crystal  symmetry  system  method  remark  result
the reaction Ru(C6H6)(chd)* → Ru(chd)* + C6H6* on Ru(0001) precovered with 7.5 CO per nm²  -  1.59 nm² cell, chd: 1,3-cyclohexadiene  harmonic transition-state theory on rev-vdW-DF2  this method missed its lab check on clean surfaces' barriers; the path may rise further; any barrier to entering the layer is left out; only an estimate, as no saddle converged; may be too fast, as any rise to the separated fragments isn't counted  log10 γ (reaction probability per gas-phase collision with the surface, no blocking by the layer, 300 °C) 0.0
In-Ga-Zn oxide (amorphous, 3:1:2 metal atomic ratio)  -  O atom (bonded to 3 In and 1 Zn; 2.69 Å from the defect) at an O vacancy with one H 2.1 Å away (charge -1; as H on metal; the missing O was bonded to 3 In; the metals nearest to the vacant site are In at 1.8 Å, In at 2.1 Å, In at 2.5 Å, In at 3.7 Å and In at 3.7 Å)  r2SCAN  not checked against measurements; a learned potential made the glass; the structure isn't a minimum in HSE06; it may ionize in a larger cell; metals trap two of the electrons, and in HSE06 such forms are almost never as stable as charge +1; without the cell's charged background, about 0.2 eV higher per unit of positive charge; with the core hole its sign may differ  ΔEB(O 1s, initial state) with respect to the pristine-film O average -0.10 eV; change in the atom's initial-state O 1s binding energy on introducing the defect 0.17 eV
alpha-Al2O3  R-3c  interstitial Rh, charge +2, spin 1/2, about Ci symmetry, nucleus: Al with 6 O at 1.81 to 2.08 Å, 2.86 Å from the atom with the most spin, mean of 2 alike  HSE06  the isotropic part lacks core polarization  smallest-magnitude principal component of A(²⁷Al) -0.46 MHz; intermediate-magnitude principal component of A(²⁷Al) -2.20 MHz; largest-magnitude principal component of A(²⁷Al) -2.43 MHz
CH3CH2CH2CH2 on Si-terminated HfSi(210) (b < c < a setting)  -  -  rev-vdW-DF2  -  net QTAIM charge on the adsorbate -0.69 e; adsorption-induced work function change at a coverage of one adsorbate per 1.07 nm² -0.74 eV; highest unscaled harmonic adsorbate frequency ω_max 3000 cm^-1
near-interfacial V_O defect with one H atom added, a-Al2O3 on a-In3GaZn2O8  -  5.2 Å into the amorphous Al2O3 from interface 1  HISS  one site in one model; the defect moves or rebonds away from this site; a lower state of another sort isn't counted; a lower structure may be missing; the passivant doesn't stay bonded at the defect; includes a wider rearrangement of the stack; not checked against measurements  ΔE_pass relative to H2 molecules, EF at mid-gap of a-In3GaZn2O8 (negative = exothermic) -2.17 eV
RhAl  Pm-3m  Mn migration by the vacancy mechanism, on Al's site, paired with a vacancy of Al  RPBE on r2SCAN geometries  not checked against measurements  solute–vacancy binding energy (positive = attractive) -0.07 eV
initially clean Rh(100) after adsorption of 27.9 F atoms per nm²  -  removal of one surface atom as Rh(g), 1.15 nm² cell  r2SCAN+rVV10  not checked against measurements; a rebuilt layer, which a real surface needn't reach; an upper bound; its electronic state is in doubt; r2SCAN+rVV10's magnetism here may be an artefact  E_rem, lowest value among the sites found, any ligands sourced from the surface 5.74 eV
Ni at the Σ11 (332)[1-10] symmetric tilt grain boundary in fcc Cu  -  substituting for Cu, 3.34 solute atoms per nm²  PBEsol + Landauer transport  the same calculation in r2SCAN missed its lab check on pure metals' clean boundaries; the solute hardly binds there; the solute's site lies off the boundary plane; may not be converged  additional specific resistance due to the solute 0.038 fΩ m²; resistance-area product 0.219 fΩ m²; mean electron reflectivity 19.8 %; ballistic Landauer conductance per unit area 0.9008 ×10¹⁵ S/m²
reaction Al(CH3)2(Cp)* → Al(CH3)2* + (Cp)* on Al-terminated Ni2Al3(10-11)  -  -  r2SCAN+rVV10//rev-vdW-DF2  the same calculation in rev-vdW-DF2 missed its lab check  energy of the activated complex relative to the reactant in the gas phase -1.80 eV
reaction Ru(acac)2(CO)2* → Ru(acac)(CO)2* + acac* on Al-terminated RuAl(100) precovered with 1.9 acac per nm²  -  1.61 nm² cell, acac: acetylacetonate  r2SCAN+rVV10//rev-vdW-DF2  the same calculation in rev-vdW-DF2 missed its lab check on clean surfaces' barriers; the barrier may be far too high, as the path may not begin at the reactant's lowest pose; any barrier to entering the layer is left out  energy of the activated complex relative to the reactant in the gas phase -2.48 eV
a shorted capacitor of polar (Pca21) Hf0.5Zr0.5O2 (001) between Mo(110) electrodes  -  8 cation planes thick, ordered alloy, bcc Mo strained to fit the film, single domain, polarization counted from cubic fluorite, with Si in place of all the outermost cations at its top interface, polarized away from the top interface  RPBE on r2SCAN+rVV10 geometries  the same calculation in HSE06 missed its lab check  Schottky barrier for electrons ΦBn (P away from the contact) 1.49 eV
m-hafnium oxide  -  Cu_i–Sc_Hf center, net spin 1 μB at charge -1 and 0 μB at charge -2  r2SCAN + one-dimensional multiphonon theory with HSE06 coupling  one charge is never the lowest (negative U); such values missed their lab check badly, and real capture can be far faster  σn(T = 300 K) for direct multiphonon capture of an electron at a defect of charge -1 8.1e-17 cm²
germanium  Fd-3m  interstitial Ti at the perfect screw dislocation, Burgers vector 1/2⟨110⟩, line along ⟨110⟩, core structure: glide set, reconstructed with a double period, one defect per 16.1 Å of line  r2SCAN  not checked against measurements  charge transition level ε(0/-1) at the dislocation core, relative to the bulk VBM 0.09 eV
zinc-blende InP  F-43m  C on P's site next to C on P's site, charge +1, spin 1/2, about Cs symmetry, nucleus: In with 3 P at 2.55 to 2.60 Å, with the most spin, mean of 2 alike  PBEsol on HSE06 geometries  this charge is never the stable one  N↑ − N↓ in the atom's Voronoi cell 0.148 electrons
wurtzite gallium nitride  P6_3mc  B_Ga–As_N center, charge 0, Cs symmetry, local vibrational mode: the highest of 5  r2SCAN  -  harmonic vibrational frequency shift on substituting ¹⁰B for the defect's ¹¹B 28.3 cm^-1
pristine Pd(111)  -  B atom (in B2H5; bonded to 3 H and B, and to 2 Pd of the surface; one of 2 alike) of reacted B2H6 (split into B2H5 (on Pd) and H (on Pd)), coverage 0.95 per nm²  r2SCAN+rVV10  other products may be lower  minimum B–H bond length 1.21 Å; longest B-H bond distance 1.33 Å; boron–boron bond length 1.87 Å; shortest adsorbate–surface B–Pd distance 2.16 Å; longest B–Pd bond length to the surface 2.22 Å; vertical distance above the highest heavy atom of the adsorbate-free surface 1.7 Å
wurtzite ZnS doped with 16.7% Cd on the cation sites  -  stress-free, one quasi-random Zn40Cd8S48 cell, uniform polarization reversal through the layered hexagonal structure  HSE06 on r2SCAN+rVV10 geometries  not checked against measurements  transition-state energy for polarization switching, relative to the initial polar state 312.4 meV per formula unit
transition state of the gas-phase protolysis SiH(N(CH3)2)3 + HCl → SiHCl(N(CH3)2)2 + HN(CH3)2  -  singlet path  ωB97X-D3(BJ)  -  unsigned imaginary frequency νi 97 cm^-1; Hirshfeld group charge Q of the atoms originating from the first reactant 0.17 e
wurtzite GaN with Sr on 4.17% of the cation sites and Hf on 4.17% of the cation sites  -  stress-free, one quasi-random Ga44Sr2Hf2N48 cell, lowest unconstrained path found for polarization reversal in 48 formula units  LDA  not checked against measurements  transition-state energy for polarization switching, relative to the initial polar state 103.5 meV per formula unit
a bilayer of GaSe-type Ga2SSe (S-Ga-Ga-Se from the bottom) on GaS in AbbA CbbC stacking  -  sites lettered from the bottom, anions in capitals, strained to a common lattice  optB86b-vdW  not checked against measurements  calculated Eg 1.91 eV
HCHO(a) → HCO(a) + H(a) on the Si-terminated (110) face of Mo5Si3  -  -  harmonic transition-state theory on optB88-vdW//rev-vdW-DF2  the same calculation in rev-vdW-DF2 missed its lab check on barriers  log10(k1/s⁻¹), forward step, T = 200 °C 4.3; log10(k1/s⁻¹), forward step, T = 300 °C 6.0; log10(k1/s⁻¹), forward step, T = 400 °C 7.1; log10 of the backward rate constant in site⁻¹ s⁻¹ at 300 °C and unit coverages 6.8; log10 of the fraction of gas-phase collisions with the surface that lead to reaction at 300 °C 0.0
cubic diamond (carbon)  -  H_i–Si_C center, net spin 0 μB at charge +1 and 1 μB at charge 0, in a metastable form at charge +1  HSE06  the pair isn't bound at some charges; such energies were too low in their lab check  vertical optical emission energy, conduction band to defect, charge +1 before capture 1.24 eV; optical ionization energy (vertical) for electron detrapping from charge 0 4.03 eV; vertical PL energy, valence band hole captured by the defect at q = 0 1.27 eV; vertical photoionization energy for hole emission from charge state +1 4.06 eV
platinum dialuminide  Fm-3m  vacancy-mediated Y diffusion, on Al's site, paired with a vacancy of Al  RPBE on r2SCAN geometries  not checked against measurements; activation energies built on it missed their lab check  3D migration barrier 0.97 eV; energy of the highest solute–vacancy exchange transition state above the lowest-energy solute–vacancy pair 0.08 eV
AlGa3P4  P-43m  Rh_Ga, an ordered alloy  r2SCAN with HSE06 band edges  less sure for a partly filled d or f shell; a charge may not be stable  (-1/-2) CTL above the VBM 2.04 eV; (-1/-2) CTL below the CBM 0.24 eV
dissociation of adsorbed SiF2I into adsorbed SiFI and F on the Si/Ti-terminated Ti5Si3(0001) surface  -  -  rev-vdW-DF2  not checked against measurements; the program warned about an electronic state  ΔE_rxn (species adsorbed separately) -1.11 eV
In-Ga-Zn oxide (amorphous, 1:1:2 metal atomic ratio)  -  O atom (bonded to 3 In and 1 Zn; 3.16 Å from the defect) at an O vacancy (charge +2; the missing O was bonded to 2 In, 1 Ga and 1 Zn; nearest metals In at 2.3 Å, Zn at 2.5 Å, Ga at 2.8 Å, In at 2.8 Å and Ga at 3.0 Å)  LAK on r2SCAN geometries  such values missed their lab check; a learned potential made the glass  C_Q (e²qQ/h) of ¹⁷O -2.79 MHz
Ta  Im-3m  randomly placed Ru atoms on Ta sites, 12.0 per 100 lattice sites, atoms at rest, averaged over directions  LDA + Kubo-Greenwood on PBEsol geometries  -  residual electrical resistivity 18.4 micro-ohm cm; ρ_res/c (c = defect concentration) 1.5 μΩ cm per % of sites
bare bixbyite In2O3(111)  -  C atom (bonded to 3 H and N; C-N 1.44 Å) of intact adsorbed HfCp(NMe2)3, coverage 0.56 per nm²  r2SCAN on r2SCAN+rVV10 geometries  at best metastable, as a reacted form is lower  ground-state Bader charge of C 0.38 e; Bader charge of C with the core hole (hole charge included) -0.75 e; Bader electrons gained by the adsorbate upon core-hole creation (overestimates the charge transfer) 0.13
Si3N4/Al0.25Ga0.75N (polar faces)  -  Al atom (bonded to 1 H at 1.76 Å and 4 N at 1.93 to 1.98 Å; bonded to the added H; 5.8 Å into the Al0.25Ga0.75N from the interface at the metal face (0001) of Al0.25Ga0.75N) at interstitial H (charge -1; 5.1 Å into the Al0.25Ga0.75N from the interface at the metal face (0001) of Al0.25Ga0.75N) in a stack  HSE06  one small model of the interface  net charge on Al from ground-state IAO population analysis 1.02 e
rhombohedral molybdenum disulfide  -  C_i, in the growth that favours it most, with chemical potentials relative to the elements of 0 eV for C  r2SCAN+rVV10 with HSE06 band edges  a lower state may be missing; not checked against measurements  formation energy in the -1 charge state with the Fermi level at the valence band maximum 4.46 eV; formation energy in the -2 charge state with the Fermi level at the valence band maximum 5.52 eV
β-gallium oxide  C2/m  Zn_Ga–Ge_Ga center, charge +1, spin 1/2, on the Ga site with 4 O at a mean 1.84 Å and the Ga site with 4 O at a mean 1.84 Å, about C1 symmetry, nucleus: Ga with 4 O at 1.83 to 1.87 Å, 3.27 Å from the atom with the most spin  r2SCAN on HSE06 geometries  the isotropic part lacks core polarization; in a test radical the isotropic part was over 25% off the all-electron value  gallium-69 contact hyperfine constant -33.7 MHz; ⁶⁹Ga anisotropic hyperfine parameter b (A∥ = a + 2b) 0.70 MHz
otherwise H-covered Si(110)  -  band of the Si-Si stretch of SiH3 bonded to Si (mixed with the Ge-Si stretch of SiH2 bonded to Ge and Si; one mode per cell) at the reacting site after the step Si2H6(g) → Si2H5* + H* (at two bonded surface atoms (bare Ge and bare Ge)), 1.3 nm² cell  r2SCAN+rVV10  not checked against measurements; the product may have lower forms  infrared intensity per cell for polarization perpendicular to the surface 0.7 km/mol